| Compound | Space group | Case | Method | Remark | Result |
|---|---|---|---|---|---|
| monoclinic Rb₂BaCd₂S₄ | C2/m | - | DFT (PBEsol) | - | electron effective mass m* 0.28 mₑ |
| tetragonal Ba₂Ag₄CuGe₃ | P4̄m2 | +1% equibiaxial strain in (001) | optB86b-vdW | doubtful | D(E) averaged from about 0.2 eV below to about 0.2 eV above EF 0.431 states/eV per atom |
| monoclinic SrCaV₂O₇ | C2 | lattice fixed to that of CaCdV₂O₇ | r²SCANh | - | calculated direct gap Eg,dir 4.825 eV |
| SnTiH6 | Fm-3m | - | DFT-LDA | without LO-TO splitting | highest optical phonon frequency at Γ 1674 cm^-1 |